amorphous SiO2 with 4.1 OH/nm², band of the bend of OH bonded to Si (mixed with the Si-O stretch of OH bonded to Si; the 2nd highest in wavenumber of 3 such; 2 modes per cell), supercell cross-section 1.5 nm² by HSE06-D3(BJ) (remark: such values missed their lab check in r2SCAN+rVV10; one small patch, and a learned potential made the glass) → intensity-weighted average harmonic wavenumber 996 cm-1